{"formula": "O-decorated Σ3(111) GB in W (interstitial position 1)", "xc": "r2SCAN", "excess volume [angstrom]": 0.450, "specific resistance [fΩ m²]": 1.275}
{"formula": "O2 on W(110) at -4.8% strain, with oxygen at 3/4 ML", "xc": "PET-MAD (a learned potential)", "E_a for O2 dissociation [eV]": 0.00, "O2 dissociative chemisorption energy [eV]": -8.37}
{"formula": "a (21-30) grain boundary in Ru with S in hole 1", "xc": "PET-MAD (a learned potential)", "energy of segregation per defect [eV]": -1.71, "boundary energy γ [J/m^2]": 0.609, "excess volume [angstrom]": 0.552}
{"formula": "selenium dopant replacing silicon at site 1 of atomic plane 4 (coordinated by 4 Si) at the interface between silicon and amorphous Pt0.50Si0.50, sample 3", "xc": "PET-MAD (a learned potential, unrelaxed)", "segregation energy with respect to a bulk site [eV]": -0.159}
{"formula": "Mo Σ5(310) GB with C inserted into cavity 1", "xc": "r2SCAN", "energy of segregation per defect [eV]": -2.49, "boundary energy γ [J/m^2]": -0.699, "excess volume [angstrom]": 0.434, "specific resistance [fΩ m²]": 1.695}
{"formula": "-3%-strained Al/Cu/Pt(111) surface (one Al layer) with adsorbed oxygen", "xc": "r2SCAN (free layers: 2, k points: 12, layers: 4, spin orbit: False)", "energy of adsorption of oxygen at 1/4 ML surface coverage [eV]": -4.28, "incremental adsorption energy of O from 1/4 to 1/2 ML coverage [eV]": -4.51}
{"formula": "oxygen on a monolayer of Pt on Ir(111), after 300 L of O2 at 250 K", "xc": "kinetic Monte Carlo on the mean of r2SCAN and BEEF-vdW", "atomic oxygen coverage Θ [ML]": 0.00}
{"formula": "S-doped Cu Σ3(112) GB (GB model 2, interstitial site 1)", "xc": "PET-MAD (a learned potential)", "energy of segregation per defect [eV]": -0.924, "boundary energy γ [J/m^2]": 0.572, "excess volume [angstrom]": 0.565}